Calculated properties

Calculations on Sr3YFeN4 [P21/m] with DFT (r2SCAN) yield a calculated electronic band gap of 0.88 eV.
Calculations on Pt3S2 [R-3m] with r2SCAN+rVV10 yield a calculated electronic band gap of 0.00 eV.
With DFT (r2SCAN), we obtain for PdPt2Au [P4/nmm] a calculated electronic band gap of 0.00 eV.
Calculations on CoTiMoS6 [P2/m] with r2SCAN+rVV10 yield a calculated electronic band gap of 0.00 eV.
With DFT (r2SCAN), we obtain for Co2Hf2NbN5 [C2/m] a calculated electronic band gap of 0.00 eV.
With r2SCAN+rVV10, we obtain for Ta3Bi [Pm-3n] a calculated electronic band gap of 0.00 eV.
With r2SCAN+rVV10, we obtain for Pt2Se [P-1] (no spin) a calculated electronic band gap of 0.00 eV.
Calculations on Fe2Te3 [C2/m] with r2SCAN+rVV10 yield a calculated electronic band gap of 0.00 eV.
Calculations on Sc2ZrSnO6 [R3] with hybrid DFT (HSE06) yield a calculated electronic band gap of 3.26 eV.
With r2SCAN+U, we obtain for AgV2O5 [Pmmn] a calculated electronic band gap of 0.82 eV.
Calculations on SrSb2 [P2_1/m] with HSE06 with spin-orbit coupling yield a calculated electronic band gap of 0.00 eV.
Calculations on Li2Zr2IrPtAlSn [R3m] with HSEsol yield a calculated electronic band gap of 1.96 eV.